Simulation summary

- substitutional N_O defect at the (010) 180° domain wall of Pca2_1 HfO<sub>2</sub>, with the tetragonal pattern kept and the polar layers in register, at -2% biaxial strain across the polar axis, charge -1, defect at (0.25, 0.75, 0.25) of the non-polar parent's cell, 3-fold O site, one defect per 52 Å² of wall: HSE06 on r²SCAN+rVV10 geometries (remark: not checked against measurements; uncorrected for its images' field, which can attract the wall) magnitude of ΔE between the domains on either side of the wall 0.001 eV
- substitutional Y_Hf defect at the (010) 180° domain wall of Pca2_1 HfO<sub>2</sub>, tetragonal pattern retained, polar layers in registry, -2% biaxial strain perpendicular to the polar axis, charge state -1, defect at fractional (0, 0, 0) of the non-polar parent, 52 Å² of wall area per defect: PBEsol on r²SCAN+rVV10 geometries (remark: not checked against measurements; uncorrected for its images' field, which can attract the wall) magnitude of ΔE between the domains on either side of the wall 0.000 eV
- head-to-tail 90° (011) domain wall in Pca2_1 HfO<sub>2</sub> containing the Al_Hf–V_O defect complex, a twin that exchanges b and c, by the operation (a,c,b), charge +1, defect at (0.5, 0, 0.5) and (0.25, -0.25, 0.75) of the non-polar parent's cell, 3-fold O site, one defect per 74 Å² of wall: r²SCAN+rVV10 (remark: not checked against measurements; the periodic cell distorts the wall's potential step; uncorrected for its images' field, which can attract the wall) magnitude of ΔE between the domains on either side of the wall 0.958 eV
- lanthanum replacing hafnium paired with a vacancy of oxygen at the 180-degree domain wall on (100) in polar orthorhombic (Pca21) HfO<sub>2</sub>, reversed-tetragonal wall with registered polar layers, Q = +1, defect parts at (0, 0, 0) and (-0.25, -0.25, 0.25) in the non-polar parent's cell, O on a 3-fold site, one defect per 51 Å² of domain wall: r²SCAN on r²SCAN+rVV10 geometries (remark: not checked against measurements; uncorrected for its images' field, which can attract the wall) magnitude of ΔE between the domains on either side of the wall 0.002 eV
- substitutional La_Hf defect at the (010) 180° domain wall of Pca2_1 Hf<sub>0.5</sub>Zr<sub>0.5</sub>O<sub>2</sub>, tetragonal pattern conserved, polar layers in registry, cation order in alternating planes along c, ε<sub>biax</sub> = -1% perpendicular to the polar axis, q = -1, defect at (0, 0, 0) in fractional coordinates of the non-polar parent cell, 53 Å² of wall per defect: LDA on r²SCAN+rVV10 geometries (remark: not checked against measurements; uncorrected for its images' field, which can attract the wall) magnitude of ΔE between the domains on either side of the wall 0.000 eV
- substitutional Ce_Hf defect at the (010) 180° domain wall of Pca2_1 Hf<sub>0.5</sub>Zr<sub>0.5</sub>O<sub>2</sub>, domains sharing one tetragonal pattern with their polar layers in register, cation types alternating plane by plane along c, charge 0, defect site (0, 0, 0) of the paraelectric parent cell, wall coverage of one defect per 53 Å²: r²SCAN on r²SCAN+rVV10 geometries (remark: not checked against measurements) magnitude of ΔE between the domains on either side of the wall 0.000 eV